Calculated properties

Compound  Symmetry  Case  Method  Remark  Vacuum work function [eV]
YMnVSi2  I-4m2  (100) surface, 3.8 Å film  PBEsol  doubtful  3.94
TaRu3Ge2  -  thin (101)-oriented layer, thickness: approx. 11 Å, indexing: ordered cell, substitution: Ni for outermost Ru  PBEsol  -  4.87
Sc5Ag4In (110)  P4/mmm  film thickness 7.2 Å  PBEsol  -  3.68
Hf2Ti2BiSb  I4mm  (100) surface, 5.9 Å film  PBEsol  doubtful: the cells may differ in a second way, such as a distortion that only some of them made, so their differences needn't come from the stated change  3.93